Simulation summary

Task: estimate the r2SCAN meta-GGA result for orthorhombic La$_{15}$TcO$_{16}$Se$_{4}$S$_{8}$ (Pmm2, No. 25).
Answer: shear modulus 35 GPa and Young's modulus 91 GPa

Q: What does r2SCAN meta-GGA give for rhombohedral MgCu$_{4}$P$_{2}$ (R$\bar{3}$m, No. 166)?
A: The shear modulus is 18 GPa and the Young's modulus is 51 GPa.

Task: estimate the r2SCAN meta-GGA result for tetragonal BaPdSnSe$_{4}$ (I4/mcm, No. 140).
Answer: shear modulus 11 GPa and Young's modulus 29 GPa

Q: What does DFT-LDA give for Ta6Pd16Al7 (Fm-3m)?
A: The shear modulus is 74 GPa and the Young's modulus is 197 GPa.

Q: What does r2SCAN meta-GGA give for cubic ErPdCu$_{4}$ (F$\bar{4}$3m, No. 216)?
A: The shear modulus is 48 GPa and the Young's modulus is 128 GPa.

Q: What does r2SCAN+rVV10 give for tetragonal Ba$_{2}$AgInTe$_{4}$ (I$\bar{4}$2m, No. 121)?
A: The shear modulus is 22 GPa and the Young's modulus is 56 GPa.

Q: What does r2SCAN+rVV10 give for orthorhombic InGeI$_{3}$ (Pnma, No. 62)?
A: The shear modulus is 10 GPa and the Young's modulus is 25 GPa.

Task: estimate the r2SCAN meta-GGA result for orthorhombic Mo$_{4}$CoIr$_{3}$ (Pmm2, No. 25).
Answer: shear modulus 154 GPa and Young's modulus 393 GPa

Task: estimate the r2SCAN meta-GGA result for GdHf7HO15 (P1).
Answer: shear modulus 88 GPa and Young's modulus 230 GPa

Task: estimate the r2SCAN meta-GGA result for monoclinic YV$_{3}$O$_{9}$ (C2/c, No. 15).
Answer: shear modulus 17 GPa and Young's modulus 42 GPa

Q: What does r2SCAN meta-GGA give for LaPrSn6 (Amm2)?
A: The shear modulus is 36 GPa and the Young's modulus is 89 GPa.

Task: estimate the r2SCAN meta-GGA result for hexagonal CoTa$_{3}$S$_{6}$ (P6$_{3}$22, No. 182).
Answer: shear modulus 66 GPa and Young's modulus 160 GPa